[rVV10] C₂₆H₂₆Cl₂N₂S₃ in No. 2 (remark: doubtful: the cell may not be fully relaxed): lowest optical phonon at the zone centre (negative if imaginary) = 13.46 cm⁻¹
[PET-OMat-S (machine-learned potential)] Rh₁₀WCr in No. 8: lowest optical phonon at the zone centre (negative if imaginary) = 86.54 cm⁻¹
[HSE06] SnCuNiPd in No. 47: lowest optical phonon at the zone centre (negative if imaginary) = 115.9 cm⁻¹
[PBEsol] Al₅Cu₄Co in No. 12: lowest optical phonon at the zone centre (negative if imaginary) = 96.38 cm⁻¹
[MACE-MPA-0 (machine-learned potential)] CdLaPO in No. 166: lowest optical phonon at the zone centre (negative if imaginary) = 66.39 cm⁻¹
[PET-MAD-S 1.6 (machine-learned potential)] Cd₄PbS₅ in No. 139: lowest optical phonon at the zone centre (negative if imaginary) = 38.68 cm⁻¹
[SevenNet-l3i5 (machine-learned potential)] TiCa₂O₃F₂ in No. 129: lowest optical phonon at the zone centre (negative if imaginary) = -42.97 cm⁻¹
[PET-MAD-S 1.6 (machine-learned potential)] ZnCd₂S₂Se in No. 156, at p = 6 GPa: lowest optical phonon at the zone centre (negative if imaginary) = 19.65 cm⁻¹
[MACE-MPA-0 (machine-learned potential)] SnCr₃ in No. 223: lowest optical phonon at the zone centre (negative if imaginary) = 79.93 cm⁻¹
[SevenNet-0 (machine-learned potential)] In₂CuAg₂ in No. 139: lowest optical phonon at the zone centre (negative if imaginary) = 34.04 cm⁻¹
[PET-OMat-S (machine-learned potential)] ordered K₀.₂Na₀.₈I in No. 71: lowest optical phonon at the zone centre (negative if imaginary) = 27.97 cm⁻¹
[PET-MAD-S 1.6 (machine-learned potential)] ordered Mg₀.₄Hg₀.₆Se in No. 119: lowest optical phonon at the zone centre (negative if imaginary) = 22.29 cm⁻¹
[PET-OMat-S (machine-learned potential)] ordered Hg₀.₅Zn₀.₅S in No. 186, fixed HgZnSe₂ cell: lowest optical phonon at the zone centre (negative if imaginary) = 25.81 cm⁻¹
[CHGNet 0.3.0+D3(BJ) (machine-learned potential)] C8H10N2 in P21/c: lowest optical phonon at the zone centre (negative if imaginary) = 25.10 cm⁻¹
[PET-OMat-S (machine-learned potential)] Tl₂Fe₅Cr in No. 139: lowest optical phonon at the zone centre (negative if imaginary) = 48.78 cm⁻¹
[MACE-MPA-0 (machine-learned potential)] Ge₇S₅Se₂ in No. 12: lowest optical phonon at the zone centre (negative if imaginary) = -83.38 cm⁻¹
[PBEsol] LaCrRh6 in P4/mmm: lowest optical phonon at the zone centre (negative if imaginary) = 75.74 cm⁻¹
[PBEsol] IrZrSr₂O₆ in No. 12: lowest optical phonon at the zone centre (negative if imaginary) = 50.11 cm⁻¹
[PET-OMat-S (machine-learned potential)] Ru3Ga in Fm-3m: lowest optical phonon at the zone centre (negative if imaginary) = 165.2 cm⁻¹
[PET-OMAD-S (machine-learned potential)] Pb2W2N5 in C2/m: lowest optical phonon at the zone centre (negative if imaginary) = 48.95 cm⁻¹
[PET-OMAD-S (machine-learned potential)] Pb₄MgS₃Se₂ in No. 139: lowest optical phonon at the zone centre (negative if imaginary) = -126.2 cm⁻¹
[SevenNet-0 (machine-learned potential)] PdNiInSn in P4mm: lowest optical phonon at the zone centre (negative if imaginary) = 34.84 cm⁻¹
[PBEsol] Ni₉Mn₂Hf in No. 123: lowest optical phonon at the zone centre (negative if imaginary) = 100.3 cm⁻¹
[PBEsol] Ni₂Te₃ in No. 148: lowest optical phonon at the zone centre (negative if imaginary) = 84.99 cm⁻¹